single interstitial Ir atom in a-GeO2, q = -1, average of the lowest-energy sites of the cells by r²SCAN (remark: this method missed its lab check; a learned potential made the glass) → nearest-neighbor distance of Ir 2.00 angstrom